Computed values

amorphous HfO2 with a surface OH density of 6.7 nm⁻², surface Hf atom (bonded to 5 O, and to O of the adsorbate; 3.1 Å below the adsorbate-free surface's top heavy atom) beside reacted CO2 (turned into CHO3 (with OH from the slab, on Hf)), surface coverage 0.84 nm⁻² by HSE06 ΔSCF on r2SCAN+rVV10 geometries (remark: its lab check passed, but had no case like this; one small patch, and a learned potential made the glass; its calibration, in a metal, may not carry over; other products may be lower; less sure for a transition metal in a compound) → Hf 4f7/2 BE (vs. E_vac of the adsorbate-free surface, one-point calibration to experiment) 21.03 eV